First-principles data

Crystal	Symmetry	Case	Functional	Remark	Result
4H-SiC	P63mc, no. 186	C–Sc defect pair (C_{Si}–Sc_{Si}), 4H polytype, charge 0, Cs symmetry, local vibrational mode: the highest of 4, mainly a stretch of C-C	PBEsol at r²SCAN's lattice	-	harmonic vibrational frequency 1240 1/cm
amorphous In-Ga-Zn-O (In:Ga:Zn = 2:1:2)	-	Zn atom (neighbours O at 1.94, 2.06 and 2.12 Å; H at 1.54 Å; nearest metal Zn at 2.95 Å; 1.54 Å from the defect) at interstitial H (charge -1; as H on metal; nearest metals Zn at 1.5 Å, Zn at 1.9 Å, Zn at 2.3 Å, In at 2.7 Å and Zn at 3.3 Å)	LAK on r²SCAN geometries	such values missed their lab check; a learned potential made the glass; usually not the lowest form at this charge; includes a lasting rearrangement of the glass	QCC C_Q for Zn-67 -38.1 MHz; electric-field-gradient (EFG) asymmetry η 0.55
monoclinic HfO2	P21/c	Ag on Hf's site, net spin 0 μB at charge -1 and 1 μB at charge -2	hybrid DFT (HSE06)	such values missed their lab check	emission linewidth at 0 K for electron capture by the -1 charge state 0.53 eV
m-ZrO2(-111) hydroxylated with 4.5 bridging OH nm⁻²	-	bis(ethylbenzene)molybdenum adsorbed, in-plane cell area 1.33 nm², pressure of the gas 10 Pa	transition-state theory on ωB97M-V//r²SCAN+rVV10	not checked against measurements	log10 of the equilibrium fractional coverage by the intact molecule at 250 °C, ignoring reactions -2.8
amorphous In-Ga-Zn-O (In:Ga:Zn = 3:1:1)	-	O atom (bonded to 4 In and 1 Zn; 3.76 Å from the defect) at interstitial H (charge -1; as a hydroxyl; nearest metals Zn at 2.3 Å, Zn at 2.4 Å, Ga at 2.5 Å, Ga at 2.6 Å and In at 2.6 Å)	HSE06 on r²SCAN geometries	such values missed their lab check; a learned potential made the glass; it may ionize in a larger cell; metals trap two of the electrons, and in HSE06 such forms are almost never as stable as charge +1	¹⁷O NMR quadrupolar coupling parameter C_Q -2.65 MHz
Ag–Tl pair (neutral atoms, isolated)	-	lowest-energy state found, zero impact parameter, as a function of c.m. collision energy	scalar-relativistic CCSD(T)	not checked against measurements	r_min at 300 eV 1.016 angstrom
(101) face of alpha-cristobalite SiO2 carrying 4.9 hydroxyls per square nanometre as single silanols	-	C atom (bonded to 3 H and C; 2.3 Å above the adsorbate-free surface's top heavy atom) of intact adsorbed InEt3, adsorbed at an areal density of 0.61/nm²	r²SCAN on r²SCAN+rVV10 geometries	-	initial-state Bader charge of C (no core hole) 0.01 e; Bader charge of C with the core hole (hole charge included) -1.09 e; gain in QTAIM electron population of the adsorbate due to the core hole (exaggerates the charge transfer) 0.05
Al(CH3)2(ads) + TiI4(ads) → Al(CH3)2I(ads) + TiI3(ads) on Al-terminated γ-TiAl(110)	-	-	optB88-vdW//rev-vdW-DF2	the same calculation in rev-vdW-DF2 missed its lab check; an adsorbed state has a lower form, perhaps behind a barrier; a lower minimum lies just before the saddle; no saddle, and the path may rise further; a reactant or product has no intact minimum; the top lies below the separated reactants or products	proposed-path barrier height with the reactants adsorbed far apart as the zero of energy -1.56 eV
an O vacancy with added NH near the interface of amorphous SiO2 on amorphous InGaZnO4	-	1.3 Å into the amorphous InGaZnO4 from interface 1	hybrid DFT (HSE06)	one site in one model; includes a wider rearrangement of the stack; not checked against measurements	dissociation energy into the defect plus a free NH radical (positive if bound), charge +1 conserved 3.71 eV
Rh2Si	Pnma, no. 62	-	r²SCAN + SOC	not checked against measurements	(ħω_p,a)² 7.88 eV²; square of the intraband plasma energy along the b axis 7.42 eV²; c-axis Drude plasma energy squared 10.3 eV²
gaseous InH3(OMe2)	-	name: (dimethyl ether)trihydridoindium	r²SCAN-D4//ωB97X-D3(BJ)	not checked against measurements	vertical ionization energy 9.34 eV; AEA (anion consists of loosely bound fragments) 0.26 eV; vertical photodetachment energy of the anion (loosely associated fragments) 1.46 eV
C-doped InAs (F-43m, 5.6×10²⁰ cm⁻³, 3.12% of As sites substituted)	-	periodic doping, neutral charge state, lattice vectors held at pristine r2SCAN+rVV10 values, SOC off	LAK on r²SCAN geometries	not checked against measurements	distance of EF below the VB edge (undoped host, equal number of holes, jellium countercharge) 0.175 eV